La$_{5}$Pb$_{3}$As (P6$_{3}$/mcm) by DFT (r2SCAN) → band centre from the Fermi level (filled shells, Pb 6p) -1.32 eV, electrons per atom (filled shells, As 4s) 1.4, band centre from the Fermi level (filled shells, As 4s) -10.23 eV, electrons per atom (filled shells, As 4p) 3.6, band centre from the Fermi level (filled shells, As 4p) -2.39 eV